First-principles data

When Mo at an interstitial site in wurtzite zinc(II) oxide is calculated with r2SCAN (remark: this charge state isn't settled), the Bader charge of the Mo atom (defect charge +3) is 1.78 e and the Bader charge of the Mo atom (defect charge +2) is 1.52 e. We ran r²SCAN+rVV10 on interstitial Mo in zinc-blende InP (F-43m) and found that its Bader charge of the Mo atom (defect charge +3) is 0.85 e, its Bader charge of the Mo atom (defect charge +2) is 0.73 e and its Bader charge of the Mo atom (defect charge +1) is 0.58 e. When Mo at an interstitial site in trigonal yttrium oxyfluoride is calculated with r2SCAN (remark: this charge state isn't settled), the Bader charge of the Mo atom (defect charge +6) is 2.80 e, the Bader charge of the Mo atom (defect charge +5) is 2.47 e, the Bader charge of the Mo atom (defect charge +4) is 2.15 e, the Bader charge of the Mo atom (defect charge +3) is 1.78 e, the Bader charge of the Mo atom (defect charge +2) is 1.40 e and the Bader charge of the Mo atom (defect charge +1) is 1.01 e. When Mo at an interstitial site in wurtzite cadmium(II) sulfide is calculated with r²SCAN+rVV10 (remark: this charge state isn't settled), the Bader charge of the Mo atom (defect charge +2) is 1.14 e. When interstitial Mo in GaAl7N8 (Cm) (an ordered alloy) is calculated with r2SCAN (remark: the guest may have taken a host atom's site), the Bader charge of the Mo atom (defect charge +5) is 2.08 e. When Hf-site Mo in zircon-type hafnium orthosilicate is calculated with r2SCAN, the Bader charge of the Mo atom (defect charge +2) is 2.91 e, the Bader charge of the Mo atom (defect charge +1) is 2.69 e, the Bader charge of the Mo atom (defect charge 0) is 2.41 e, the Bader charge of the Mo atom (defect charge -1) is 2.02 e and the Bader charge of the Mo atom (defect charge -4) is 0.95 e. We ran r2SCAN on Mo on Ge's site in rutile GeO2 (P42/mnm) and found that its Bader charge of the Mo atom (defect charge +2) is 2.95 e, its Bader charge of the Mo atom (defect charge +1) is 2.68 e and its Bader charge of the Mo atom (defect charge 0) is 2.38 e.